the gas-phase ion-pair formation e⁻ + TiH2 → TiH⁺ + H⁻ + e⁻ by B2GP-PLYP-D3(BJ)//ωB97X-D3(BJ) (remark: not checked against measurements) => thermochemical threshold energy at 0 K 8.67 eV
a-SiO2 with a surface OH coverage of 4.1 per nm², reaction O-[C3H9Si]* + ZnEt2 → O-ZnEt* + [C3H9Si]Et (ZnEt2 = diethylzinc) at a full inhibitor layer of (dimethylamino)trimethylsilane (bound by SiMe3(NMe2) + H* → SiC3H9* + C2H7N; 2.8 per nm²), surface cell area 1.45 nm², p = 10 Pa by transition-state theory on HSE06-D3(BJ)//r²SCAN+rVV10 (remark: not checked against measurements; one patch of a glass that a learned potential made; the slab has a lower form; with estimated vibrations) => log10 of the rate constant of the reaction from the adsorbed state in s⁻¹ (250 °C) -8.5